Calculated properties

Li2AuAgSn2 (space group P-6m2), +2% biaxial strain in the (0001) plane, other dimensions held
functional: LDA
⟨dNN⟩: 2.803 angstrom
shortest Sn–neighbor distance in the first coordination shell: 2.728 angstrom
maximum first-shell bond length around tin: 3.111 angstrom

TaWS4 (space group Cm)
functional: optB86b-vdW
D(E) averaged from about 0.2 eV below to about 0.2 eV above EF: 0.417 states/eV per atom